Computed values

CH₃N(CH)CHCN(CH₂)CH₃ adsorbed on the Co(0001) surface by rev-vdW-DF2 => shortest C-Co distance (adsorbate C, surface Co) 1.90 Å, shortest N-Co distance (adsorbate N, surface Co) 2.02 Å, largest C-N bond length inside the adsorbate 1.47 Å, C–C bond length in the adsorbate 1.43 Å